MS0 predicts that Mg25Sn2Te27 (space group Cm) (small pair separation) has a theoretical largest eigenvalue gap in the neighborhood of the Fermi level of 1.461 eV and a theoretical HOMO-LUMO energy gap ΔEHL of 1.461 eV.

r2SCAN+SOC predicts that the (001) Ti2As surface (space group Pnma) (t_film = 16.3 Å) has a work function φ of 4.05 eV.

LDA gives a neutral In monovacancy (V(In)) (12-fold site) in ZrIrIn5 (space group P4/mmm) (supercell size: 28 atoms) a mean density of states in a window of roughly ±0.4 eV centred on EF of 0.415 states/eV per atom.

GGA-PBEsol gives Ca2Pd4InSn (space group P-3m1) a second-order elastic constant C33 of 94.88 GPa, a second-order elastic constant C44 of 29.48 GPa, a ν_VRH of 0.318, a speed of sound (longitudinal, polycrystalline) of 4.012 km s⁻¹, an aggregate shear-wave velocity VS of 2.071 km s⁻¹ and an elastic Debye temperature θD of 254.1 K.

GGA-PBEsol predicts that Fe2NiAs (space group I4/mmm) has a mean density of states in a window of roughly ±0.2 eV centred on EF of 0.881 states/eV per atom, a mean Fermi velocity ⟨vF⟩ of 2.524 10⁵ m/s, a spin polarisation near the Fermi level of -28.31 %, a Voigt–Reuss–Hill shear modulus of 48.72 GPa, a Hill-averaged Young's modulus of 132.1 GPa and a second-order elastic constant C11 of 209.0 GPa.

r²SCAN gives Zr4IrPt7Ag4 (space group C2) (long dopant–dopant distance) a shortest Ir···Ir pair distance d_min of 4.897 Å.

N12 gives a Ga atom occupying a Hg lattice site (Ga(Hg)) (site 1 of 2) in AgHg2BSe4 (space group I-4) (1/8 substitution) a theoretical HOMO-LUMO energy gap ΔEHL of 0.000 eV.

r²SCAN predicts that the (11-20) In3Al2N2P3 surface (space group R3m) (t_film = 5.7 Å) has a surface energy per unit area of 0.95 J/m².

r²SCAN predicts that the (100) BaPtGa3 surface (space group I4mm) (t_film = 6.7 Å) has a mean density of states in a window of roughly ±0.2 eV centred on EF of 0.615 states/eV per atom.

GGA-PBEsol gives a (110) film of MgNbCo2 (about 9 Å thick, with Rh for the outermost Co) a mean density of states in a window of roughly ±0.2 eV centred on EF of 0.743 states/eV per atom.

vdW-DF-C09 gives Sr2SCl2 (space group C2/m) a second-order elastic constant C44 of 13.06 GPa and a ν_VRH of 0.278.

GGA-PBEsol predicts that BaCaSc8Ga10 (space group I4/mmm) has a mean density of states in a window of roughly ±0.4 eV centred on EF of 0.577 states/eV per atom and an E_mix (ref. CaSc4Ga5 and BaSc4Ga5, both P4/mmm) of 9.832 meV per atom.

HSE12+SOC gives a (100) surface slab of Sr2ZnPAs (with a thickness of about 14 Å, orientation given in the ordered crystal's own axes) a theoretical direct band gap of 1.348 eV.

HSE predicts that the (100) Cu2GeS3 surface (space group Imm2) (t_film = 5.6 Å) (remark: doubtful: it includes the strain energy of another functional's geometry) has a surface energy per unit area of 0.40 J/m².

HSE gives a Cl atom occupying a Se lattice site (Cl(Se)) (site 7 of 7) in Sn3PtSSe7 (space group P1) (1/14 substitution) a theoretical largest eigenvalue gap in the neighborhood of the Fermi level of 0.708 eV and a theoretical HOMO-LUMO energy gap ΔEHL of 0.000 eV.

rSCAN gives NbV2B6 (space group R-3m) (remark: doubtful: it includes the strain energy of another functional's geometry) an E_mix (ref. VB2 and NbB2, both P6/mmm) of 36.19 meV per atom.